First-principles data

Formula, Case, Method, Remark, Result
surface reaction SiH₃Cl* → SiH₃* + Cl* on the silicon-terminated (111) face of C54-phase TiSi₂ at an initial CH₃CH(CH₃)O coverage of 4.4 per nm², periodic surface cell of 1.36 square nanometres, harmonic transition-state theory on RPBE//rev-vdW-DF2, "the surface itself rearranges; the layer rearranges into a lower form than its reference; an adsorbed state may be short-lived; the layer has a lower arrangement that the search missed; the saddle has no imaginary mode on a rigid slab; counts from the reactant's rearranged layer; the top may be too high, as its layer is in a higher form than the reactant's; the search may have missed a lower arrangement of the layer; further bonds break past the saddle", log10 of the forward rate coefficient in s⁻¹ at 200 °C -6.4; log10 of the forward rate coefficient in s⁻¹ at 300 °C -3.6; log10 of the forward rate coefficient in s⁻¹ at 400 °C -1.6
the reaction MoCp2* → Mo(Cp)* + (Cp)* on Mo(111), -, harmonic transition-state theory on optB88-vdW//rev-vdW-DF2, "the same calculation in rev-vdW-DF2 missed its lab check on barriers; an adsorbate's ring lies on the surface, and has nearly left its metal", log10 of the forward rate coefficient in s⁻¹ at 200 °C 8.0; log10 of the forward rate coefficient in s⁻¹ at 300 °C 8.8; log10 of the forward rate coefficient in s⁻¹ at 400 °C 9.5
scission of surface-bound Hf(CH₃O)(CH₃) into surface-bound Hf(CH₃) and CH₃O on the Hf/N termination of HfN(100), -, harmonic transition-state theory on optB88-vdW//rev-vdW-DF2, the same calculation in rev-vdW-DF2 missed its lab check on barriers, log10 of the forward rate coefficient in s⁻¹ at 200 °C -5.0; log10 of the forward rate coefficient in s⁻¹ at 300 °C -2.0; log10 of the forward rate coefficient in s⁻¹ at 400 °C 0.0; log10 of the reverse reaction rate per site in s⁻¹ at unit coverages and 300 °C 6.8
Mo(CO)₅(ads) → Mo(CO)₄(ads) + CO(ads) on Mo₅Si₃(110) with Si termination, -, harmonic transition-state theory on rev-vdW-DF2, this method missed its lab check on barriers; a ligand is bound by another atom than usual, log10 of the forward rate coefficient in s⁻¹ at 200 °C 5.0; log10 of the forward rate coefficient in s⁻¹ at 300 °C 6.4; log10 of the forward rate coefficient in s⁻¹ at 400 °C 7.4
reaction Al(CH3CH(CH2)CH3)3* → Al(CH3CH(CH2)CH3)2* + CH3CH(CH2)CH3* on Al/Sc-terminated Al3Sc(111) precovered with 2.0 (MeCp) per nm², periodic surface cell of 2.03 square nanometres, harmonic transition-state theory on optB88-vdW//rev-vdW-DF2, "the same calculation in rev-vdW-DF2 missed its lab check on clean surfaces' barriers; the surface itself rearranges; may be too fast, as any rise to the separated fragments isn't counted", log10 of the forward rate coefficient in s⁻¹ at 200 °C 7.8; log10 of the forward rate coefficient in s⁻¹ at 300 °C 8.5; log10 of the forward rate coefficient in s⁻¹ at 400 °C 9.0
(CH₃)₂NNH₂* → CH₃N(CH₂)NH₂* + H* on Ru(0001) at a p-cymene precoverage of 0.6 nm⁻², "1.59 nm² cell, cymene: p-cymene", harmonic transition-state theory on RPBE//rev-vdW-DF2, "may be too fast, as any rise to the separated fragments isn't counted", log10 of the forward rate coefficient in s⁻¹ at 200 °C 6.6; log10 of the forward rate coefficient in s⁻¹ at 300 °C 7.7; log10 of the forward rate coefficient in s⁻¹ at 400 °C 8.4
Ir(hfac)(CO)₂* → Ir(CF₃C(O)CC(CF₃)O)(CO)₂* + H* on Ir(211) at 2.2 Si per nm² precoverage, "1.82 nm² cell, hfac: hexafluoroacetylacetonate", harmonic transition-state theory on RPBE//rev-vdW-DF2, "may be too fast, as any rise to the separated fragments isn't counted", log10 of the forward rate coefficient in s⁻¹ at 200 °C 3.9; log10 of the forward rate coefficient in s⁻¹ at 300 °C 5.7; log10 of the forward rate coefficient in s⁻¹ at 400 °C 6.9; log10 of the reactive uptake coefficient per gas-surface collision at T = 300 °C -6.9
"surface reaction SiH₂I₂* → SiH₂I* + I* over PtSi(011), Si-terminated, axes b < a < c, with a preadsorbed F density of 5.1 per nm²", periodic surface cell of 1.58 square nanometres, harmonic transition-state theory on rev-vdW-DF2, "this method missed its lab check on clean surfaces' barriers; it may split as it lands; the barrier may be too high, as the path starts above the reactants' lowest state; the surface itself rearranges; the layer rearranges into a higher form than its reference, and a lower one may exist", log10 of the forward rate coefficient in s⁻¹ at 200 °C 1.8; log10 of the forward rate coefficient in s⁻¹ at 300 °C 3.8; log10 of the forward rate coefficient in s⁻¹ at 400 °C 5.1